Calculated properties

Crystal & Space group & Theory & Vibrational free energy at 50 K [meV/atom] & Vibrational free energy at 100 K [meV/atom] & Vibrational free energy at 200 K [meV/atom] & Vibrational free energy at 298 K [meV/atom] & Vibrational free energy at 600 K [meV/atom] & Vibrational free energy at 1000 K [meV/atom] \\
\hline
monoclinic wolframite-type CuWO$_{4}$ & P2/c & DFT-r2SCAN & 71 & 70 & 61 & 45 & -40 & -206 \\
ZnBeSe$_{2}$ & P3m1 & DFT-r2SCAN & 42 & 39 & 23 & -2 & -121 & -337 \\
Ba$_{2}$GaAsO & P2$_{1}$/m & r²SCAN+rVV10 & 27 & 22 & -3 & -38 & -189 & -449 \\
CaSnN2 & R-3m, rhombohedral & DFT-r2SCAN & 61 & 60 & 52 & 36 & -50 & -221 \\
Ba$_{2}$YInSe$_{5}$ & Cmc2$_{1}$ & r²SCAN+rVV10 & 21 & 15 & -11 & -49 & -208 & -480 \\
Nd$_{2}$Fe$_{2}$O$_{3}$Se$_{2}$ & I4/mmm & DFT-r2SCAN & 41 & 38 & 21 & -5 & -127 & -346 \\
Sr$_{2}$Cu$_{2}$ZrS$_{5}$ & C2/m & DFT-r2SCAN & 33 & 29 & 10 & -19 & -152 & -387 \\
B2 CsCl & - & r²SCAN+rVV10 & 15 & 6 & -27 & -72 & -255 & -557 \\
Ba$_{4}$Ga$_{2}$Te$_{2}$S$_{5}$ & P4/mbm & r²SCAN+rVV10 & 27 & 22 & -2 & -36 & -184 & -439 \\
CuNb(PO$_{4}$)$_{2}$ & P2$_{1}$/m & DFT-r2SCAN & 89 & 87 & 79 & 64 & -12 & -165 \\
HfV$_{2}$O$_{7}$ & Pa$\bar{3}$ & DFT-r2SCAN & 72 & 69 & 58 & 38 & -55 & -233 \\
Al$_{6}$Ge$_{5}$ & R$\bar{3}$c & DFT-r2SCAN & 38 & 35 & 19 & -8 & -129 & -350 \\
Na$_{3}$BS$_{3}$ & C2/c & DFT-r2SCAN & 45 & 41 & 24 & -3 & -124 & -344 \\
BaZn & Pm$\bar{3}$m & DFT-r2SCAN & 10 & 0.0 & -38 & -88 & -286 & -609 \\
La$_{2}$O$_{2}$(O$_{2}$) & C2/m & DFT-r2SCAN & 53 & 51 & 40 & 20 & -81 & -271 \\
Ba3Sc2F12 & P4/mbm & DFT-r2SCAN & 45 & 43 & 29 & 6 & -104 & -309 \\
YAsS$_{4}$ & P$\bar{1}$ & r²SCAN+rVV10 & 40 & 37 & 21 & -5 & -126 & -345 \\
B33 HfNi & Cmcm & DFT-r2SCAN & 26 & 22 & 1 & -32 & -175 & -425 \\
LiBa$_{2}$B$_{5}$O$_{10}$ & P2$_{1}$/m & DFT-r2SCAN & 108 & 106 & 99 & 86 & 18 & -120 \\
Fe$_{6}$Ge$_{2}$Si & P$\bar{6}$2m & DFT-r2SCAN & 40 & 38 & 23 & -1 & -117 & -328 \\
NaBa$_{3}$PdO$_{6}$ & R$\bar{3}$c & DFT-r2SCAN & 47 & 45 & 31 & 9 & -100 & -303 \\
LaAuOSe & Cmme & DFT-r2SCAN & 31 & 26 & 3 & -30 & -174 & -423 \\
Ca$_{2}$PtScO$_{6}$ & P2$_{1}$/c & DFT-r2SCAN & 62 & 60 & 52 & 35 & -52 & -225 \\
Ca$_{2}$Hf$_{7}$O$_{16}$ & R$\bar{3}$ & DFT-r2SCAN & 65 & 63 & 54 & 37 & -51 & -223 \\
LiSrC3O3N3 & C2/c & DFT-r2SCAN & 121 & 120 & 113 & 101 & 38 & -93 \\
Sm$_{2}$OS$_{2}$ & P2$_{1}$/c & DFT-r2SCAN & 41 & 38 & 22 & -3 & -122 & -338 \\
Ba$_{2}$FeUO$_{6}$ & Fm$\bar{3}$m & r²SCAN+U & 49 & 46 & 33 & 10 & -99 & -301 \\
ordered In$_{0.5}$Ga$_{0.5}$S & I4/mcm & DFT-r2SCAN & 33 & 29 & 8 & -23 & -161 & -402 \\
CaCuIn$_{2}$ & Cmcm & DFT-r2SCAN & 22 & 16 & -9 & -45 & -201 & -469 \\
cubic RbMgF$_{3}$ & - & DFT-r2SCAN & 46 & 45 & 33 & 11 & -94 & -291 \\
BaSr2As2 & P-3m1 & r²SCAN+rVV10 & 19 & 11 & -17 & -57 & -226 & -509 \\
AgBi$_{5}$Se$_{8}$ & F$\bar{4}$3m & r²SCAN+rVV10 & 16 & 7 & -26 & -70 & -251 & -552 \\